Calculated properties

Hf3SnO8 (space group Pmm2) was studied in DFT (PBEsol), where its electron effective mass m* equals 0.43 m0.
InScO3 (space group C2/m) was studied in DFT (PBEsol), where its electron effective mass m* equals 0.41 m0.
Within r²SCAN+D4, BiOBr (bismuth oxybromide) (space group Pnma) (+2.25% (001) biaxial strain, out-of-plane dimension fixed) is found to have an electron effective mass m* of 0.62 m0.
GeSi3 (space group Pmn2_1) ((001) plane strained biaxially by +0.75%) was studied in DFT (PBEsol), where its electron effective mass m* equals 0.26 m0.
Within DFT (PBEsol), YGa2AlN4 (space group Pm) is found to have an electron effective mass m* of 0.21 m0.
Within DFT (PBEsol), an atomically thin sheet of ScTeCl (+2% uniaxial strain along the shortest lattice vector) is found to have an electron effective mass m* of 0.84 m0.
Within rev-vdW-DF2, MgGeO2 (space group Pm) is found to have an electron effective mass m* of 0.39 m0.
Within DFT (PBEsol), γ-tungsten trioxide ((001) plane strained biaxially by +1.6%) (remark: doubtful) is found to have an electron effective mass m* of 0.34 m0. Experiment gives unstrained WO3 (P21/c) an electron mass of 0.9 m_e (298 K, approximate value).